CrSiTeS2, sheet | DFT (LDA) (remark: not the ground state; doubtful: it includes the strain energy of another functional's geometry) | ΔE_mix vs. isostructural 2D CrSiTe3 and 2D CrSiS3 21.55 meV per atom